We ran ωB97M-V/SMD//B3LYP-D4 on the third transition state in the aqueous cleavage of the Ga-As bond of Ga(OH)2(H2O)-AsH2 (a cluster model of GaAs) by H3PO4 (1 further explicit water, etchant at 1 mol/L, a path on which the metal first binds the new group; at this point: Ga-As breaks) and found that its Wiberg bond order (WBO) of the gallium–arsenic bond to the leaving group is 0.28, its intrinsic atomic orbital partial charge on the central gallium atom is 1.30 e and its IAO partial charge of the leaving arsenic atom is 0.23 e.